harmonic transition-state theory on RPBE//rev-vdW-DF2 run on AlCl3F* → AlCl2F* + Cl* on the Al-terminated RuAl(100) surface finished: 200 °C forward rate constant, log10(k/s⁻¹) = 11.3, 300 °C forward rate constant, log10(k/s⁻¹) = 11.6, 400 °C forward rate constant, log10(k/s⁻¹) = 11.8, log10(k_rev/s⁻¹) at 300 °C, per site at unit coverages = 9.1